Computed values

GaYN2 (gallium yttrium nitride) [P3m1] | MACE-MPA-0 (machine-learned potential) | E_form: -0.89 eV atom⁻¹
NbCrP8 [C2] | PET-OMat-S (machine-learned potential) | E_form: -0.29 eV atom⁻¹
MgCu3Ni4O8 [R-3m] | PBE+U | E_form: -1.26 eV atom⁻¹
K3Ta2NbO9 [P-3m1] | DFT-LDA (remark: doubtful: it includes the strain energy of another functional's geometry) | E_form: -2.98 eV atom⁻¹
AgY2Ge2 [P4/mbm] | rSCAN (remark: doubtful: it includes the strain energy of another functional's geometry) | E_form: -0.80 eV atom⁻¹
Li2TaNbO6 [R3] | GGA-PBE | E_form: -2.61 eV atom⁻¹
CrMoN2 (chromium molybdenum nitride) [P-6m2] | GGA-PBEsol (remark: not the ground state) | E_form: -0.45 eV atom⁻¹
Lu2Ru3Fe3Si4 (lutetium ruthenium iron silicide) [P2/m] | GGA-PBEsol | E_form: -0.65 eV atom⁻¹
MgSn4SeTe4 [I4mm] | GGA-PBE | E_form: -0.40 eV atom⁻¹
yavapaiite-type BaMoP2O8 | WC (remark: doubtful: it includes the strain energy of another functional's geometry) | E_form: -2.42 eV atom⁻¹
cubic BaTiO3 [Pm-3m] | DFT-LDA | E_form: -3.53 eV atom⁻¹; vs expt.: BaTiO3 (P4mm): formation enthalpy -1659.8 kJ/mol (298 K)
beta-Sn3N4 [P63/m] | DFT-LDA | E_form: -0.01 eV atom⁻¹
moschelite (HgI) | rev-vdW-DF2 | E_form: -0.45 eV atom⁻¹; vs expt.: formation enthalpy -0.3143 eV/atom (tetragonal)
ZrWN2 (zirconium tungsten nitride) [P-6m2] | GGA-PBEsol | E_form: -1.10 eV atom⁻¹
ordered Mg0.375Cd0.125Zn0.5O [Pm] | vdW-DF2 (remark: doubtful: it includes the strain energy of another functional's geometry) | E_form: -2.18 eV atom⁻¹
TaP2SbO10 [P4mm] | GGA-PBE (remark: doubtful: it includes the strain energy of another functional's geometry) | E_form: -1.36 eV atom⁻¹